Q: What does HSE06 give for LiCaCl3 (R3c)?
A: The elastic tensor component C33 is 34.39 GPa, the elastic tensor component C44 is 12.12 GPa, the Hill-averaged Poisson ratio is 0.272, the longitudinal sound velocity vl (polycrystalline) is 4.303 km/s, the polycrystalline shear wave velocity is 2.407 km/s and the Debye temperature derived from elastic moduli is 277.7 K.

Q: What does HSE06 give for YZrBi (I4/mmm)?
A: The elastic tensor component C33 is 154.2 GPa, the elastic tensor component C44 is 44.75 GPa, the Hill-averaged Poisson ratio is 0.273, the longitudinal sound velocity vl (polycrystalline) is 4.062 km/s, the polycrystalline shear wave velocity is 2.271 km/s and the Debye temperature derived from elastic moduli is 252.9 K.

Q: What does PBEsol give for Zr3CN2 (P-62m)?
A: The elastic tensor component C33 is 606.0 GPa, the elastic tensor component C44 is 37.11 GPa, the polarization-averaged intraband plasma energy is 4.216 eV, the ωp (basal plane) is 3.612 eV, the intraband plasma frequency ωp (E ∥ c) is 5.218 eV and the bulk resistivity × MFP, directional mean is 11.02 10⁻¹⁶ Ω m².

Q: What does PBEsol give for Ta2TiC3 (I4/mmm)?
A: The elastic tensor component C33 is 694.2 GPa, the elastic tensor component C44 is 191.9 GPa, the Hill-averaged Poisson ratio is 0.210, the longitudinal sound velocity vl (polycrystalline) is 7.346 km/s, the polycrystalline shear wave velocity is 4.449 km/s and the Debye temperature derived from elastic moduli is 665.2 K.

Task: estimate the PBEsol result for Au4Ge4Bi3Sb (P3m1).
Answer: elastic tensor component C33 86.29 GPa, elastic tensor component C44 32.80 GPa, maximum zone-centre vibrational frequency of the computational cell 159.9 cm⁻¹, Hill-averaged Poisson ratio 0.399, longitudinal sound velocity vl (polycrystalline) 2.773 km/s and polycrystalline shear wave velocity 1.139 km/s

Q: What does r2SCAN give for MgCu2SnTe4 (I-42m)?
A: The elastic tensor component C33 is 66.90 GPa, the elastic tensor component C44 is 26.19 GPa, the Hill-averaged Poisson ratio is 0.318, the longitudinal sound velocity vl (polycrystalline) is 3.698 km/s, the polycrystalline shear wave velocity is 1.911 km/s and the Debye temperature derived from elastic moduli is 205.1 K.

Q: What does PBEsol give for VNbCN (P4/nmm)?
A: The elastic tensor component C33 is 584.8 GPa, the elastic tensor component C44 is 138.5 GPa, the Hill-averaged Poisson ratio is 0.249, the longitudinal sound velocity vl (polycrystalline) is 8.762 km/s, the polycrystalline shear wave velocity is 5.062 km/s and the Debye temperature derived from elastic moduli is 782.6 K.

Q: What does PBEsol give for Sr2BiTaO6 (R-3)?
A: The elastic tensor component C33 is 180.9 GPa, the elastic tensor component C44 is 29.07 GPa, the maximum zone-centre vibrational frequency of the computational cell is 753.1 cm⁻¹, the Hill-averaged Poisson ratio is 0.364, the longitudinal sound velocity vl (polycrystalline) is 4.947 km/s and the polycrystalline shear wave velocity is 2.290 km/s.

Task: estimate the PBEsol result for Ta2WMo2 (I4mm).
Answer: elastic tensor component C33 441.5 GPa, elastic tensor component C44 90.74 GPa, polarization-averaged intraband plasma energy 7.142 eV, ωp (basal plane) 7.422 eV, intraband plasma frequency ωp (E ∥ c) 6.547 eV and bulk resistivity × MFP, directional mean 7.862 10⁻¹⁶ Ω m²

Q: What does PBEsol give for Fr5HBr4 (I4/m)?
A: The elastic tensor component C33 is 28.00 GPa, the elastic tensor component C44 is 2.84 GPa, the Hill-averaged Poisson ratio is 0.285, the longitudinal sound velocity vl (polycrystalline) is 1.876 km/s, the polycrystalline shear wave velocity is 1.029 km/s and the Debye temperature derived from elastic moduli is 94.95 K.

Task: estimate the rVV10 result for Sb2S2Se (R-3m).
Answer: elastic tensor component C33 44.12 GPa, elastic tensor component C44 23.10 GPa and Hill-averaged Poisson ratio 0.255

Task: estimate the PBEsol result for TiSiO4 (I-4m2).
Answer: elastic tensor component C33 312.6 GPa, elastic tensor component C44 87.81 GPa, Hill-averaged Poisson ratio 0.310, longitudinal sound velocity vl (polycrystalline) 9.464 km/s, polycrystalline shear wave velocity 4.963 km/s and Debye temperature derived from elastic moduli 767.3 K

Q: What does PBEsol give for In6N2PAs3 (P3m1)?
A: The elastic tensor component C33 is 136.2 GPa, the elastic tensor component C44 is 24.44 GPa, the Hill-averaged Poisson ratio is 0.330, the empirically estimated Vickers hardness is 3.972 GPa, the longitudinal sound velocity vl (polycrystalline) is 4.221 km/s and the polycrystalline shear wave velocity is 2.125 km/s.

Q: What does PBEsol give for Sc3TiRh2 (P4mm)?
A: The elastic tensor component C33 is 103.7 GPa, the elastic tensor component C44 is 40.23 GPa, the Hill-averaged Poisson ratio is 0.360, the longitudinal sound velocity vl (polycrystalline) is 4.781 km/s, the polycrystalline shear wave velocity is 2.236 km/s and the Debye temperature derived from elastic moduli is 286.8 K.

Task: estimate the rVV10 result for ZrSn3S8 (R-3m).
Answer: elastic tensor component C33 34.25 GPa, elastic tensor component C44 8.01 GPa and Hill-averaged Poisson ratio 0.278

Task: estimate the HSE06 result for Y3Cu2PdIn3 (P-62m).
Answer: elastic tensor component C33 92.45 GPa, elastic tensor component C44 64.15 GPa, maximum zone-centre vibrational frequency of the computational cell 171.4 cm⁻¹, Hill-averaged Poisson ratio 0.293, longitudinal sound velocity vl (polycrystalline) 4.313 km/s and polycrystalline shear wave velocity 2.332 km/s

Q: What does HSE06 give for TaCo2As2 (P-3m1)?
A: The elastic tensor component C33 is 305.5 GPa, the elastic tensor component C44 is 85.79 GPa, the Hill-averaged Poisson ratio is 0.325, the longitudinal sound velocity vl (polycrystalline) is 5.444 km/s, the polycrystalline shear wave velocity is 2.773 km/s and the Debye temperature derived from elastic moduli is 380.4 K.

Q: What does PBEsol give for TiNb2N3 (P6_3/mmc)?
A: The elastic tensor component C33 is 666.2 GPa, the elastic tensor component C44 is 150.7 GPa, the Hill-averaged Poisson ratio is 0.259, the longitudinal sound velocity vl (polycrystalline) is 8.687 km/s, the polycrystalline shear wave velocity is 4.956 km/s and the Debye temperature derived from elastic moduli is 759.2 K.

Q: What does PBEsol give for Ta2WAl3 (R-3m)?
A: The elastic tensor component C33 is 336.1 GPa, the elastic tensor component C44 is 125.2 GPa, the polarization-averaged intraband plasma energy is 3.812 eV, the ωp (basal plane) is 3.842 eV, the intraband plasma frequency ωp (E ∥ c) is 3.751 eV and the bulk resistivity × MFP, directional mean is 13.27 10⁻¹⁶ Ω m².

Q: What does PBEsol give for HfVSn (I4/mmm)?
A: The elastic tensor component C33 is 211.8 GPa, the elastic tensor component C44 is 59.07 GPa and the Hill-averaged Poisson ratio is 0.351.

Task: estimate the PBEsol result for Ag2HfZn3 (P4/mmm).
Answer: elastic tensor component C33 137.7 GPa, elastic tensor component C44 72.93 GPa, polarization-averaged intraband plasma energy 5.554 eV, ωp (basal plane) 6.218 eV, intraband plasma frequency ωp (E ∥ c) 3.900 eV and bulk resistivity × MFP, directional mean 11.85 10⁻¹⁶ Ω m²

Task: estimate the PBEsol result for Y2RuZn (P4/mmm).
Answer: elastic tensor component C33 108.9 GPa, elastic tensor component C44 38.28 GPa, polarization-averaged intraband plasma energy 5.234 eV, ωp (basal plane) 5.239 eV, intraband plasma frequency ωp (E ∥ c) 5.226 eV and bulk resistivity × MFP, directional mean 10.47 10⁻¹⁶ Ω m²

Q: What does HSE06 give for ZrTiPd2Cu2In2 (P-4m2)?
A: The elastic tensor component C33 is 170.7 GPa, the elastic tensor component C44 is 78.78 GPa, the Hill-averaged Poisson ratio is 0.347, the longitudinal sound velocity vl (polycrystalline) is 4.761 km/s, the polycrystalline shear wave velocity is 2.305 km/s and the Debye temperature derived from elastic moduli is 303.1 K.

Task: estimate the rVV10 result for Ti3S3Se2Te (P3m1).
Answer: elastic tensor component C33 45.83 GPa, elastic tensor component C44 11.36 GPa and Hill-averaged Poisson ratio 0.257